Crystal, System, Method, Remark, Result
NiCl on Ni/Si-terminated NiSi(111) at an initial Ni adatom coverage of 7.8 × 10¹⁴ cm⁻², simulation cell of 1.16 nm² in the surface plane, RPBE//rev-vdW-DF2, the same calculation in rev-vdW-DF2 missed its lab check on clean surfaces, "formation energy relative to Ni(s), HCl(g) and H₂(g) -1.30 eV; change in E_ads with respect to the pristine surface (positive = less strongly bound) 0.31 eV"
amorphous As₂Se₃ network, "reaction As-Se + NH3 → As-NH2 + H-Se of one molecule with one As-Se bond, minimum from a search over such bonds", r²SCAN on r²SCAN+rVV10 geometries, "barely checked against measurements; a learned potential made the glass; probably about 0.2 eV too low, to judge by coupled cluster on molecules", transition-state energy relative to the gas-phase molecule and pristine glass 0.94 eV